Simulation summary

orthorhombic SrMn₂F₆ (strontium manganese fluoride) [Pnma, orthorhombic] by r2SCAN+U → density ρ 4.00 g/cc, formation energy ΔE_cp relative to the most competing phases 9 meV atom⁻¹
orthorhombic Ti₂NbSi (titanium niobium silicide) [Cmcm, orthorhombic] by DFT-r2SCAN → density ρ 5.51 g/cc, formation energy ΔE_cp relative to the most competing phases 26 meV atom⁻¹, cohesive energy 5.62 eV/atom, DOS(E_F) 0.66 per eV per atom
monoclinic Ba₂RhGe (barium rhodium germanide) [P2₁/m, monoclinic] by DFT-r2SCAN → density ρ 5.94 g/cc, formation energy ΔE_cp relative to the most competing phases 68 meV atom⁻¹, cohesive energy 3.89 eV/atom, DOS(E_F) 0.53 per eV per atom
rhombohedral tin disulfide (SnS₂) [R3̄m, rhombohedral] by r2SCAN+rVV10 → density ρ 4.38 g/cc, formation energy ΔE_cp relative to the most competing phases -86 meV atom⁻¹, cohesive energy 3.73 eV/atom; vs experimental value: SnS2 (P-3m1): cohesive energy 3.49 eV per atom (heats of formation); SnS2 (α): density 4.5 g/cm³
NaInO2 [R-3m] by DFT-r2SCAN → density ρ 5.70 g/cc, cohesive energy 4.17 eV/atom
tetragonal Zr₃Pd₄Sb₄ (zirconium palladium antimonide) [I4̄2m, tetragonal] by DFT-r2SCAN → density ρ 7.81 g/cc, formation energy ΔE_cp relative to the most competing phases -89 meV atom⁻¹, cohesive energy 4.79 eV/atom
Fe7Al [Fm-3m] by DFT-r2SCAN → density ρ 7.12 g/cc, formation energy ΔE_cp relative to the most competing phases 80 meV atom⁻¹, cohesive energy 4.55 eV/atom, DOS(E_F) 0.61 per eV per atom
stannite Cu₂CdSiTe₄ by DFT-r2SCAN → density ρ 5.77 g/cc, formation energy ΔE_cp relative to the most competing phases 10 meV atom⁻¹, cohesive energy 3.06 eV/atom; vs experimental value: density 5.86 g/cm³ (stannite, 300 K, X-ray)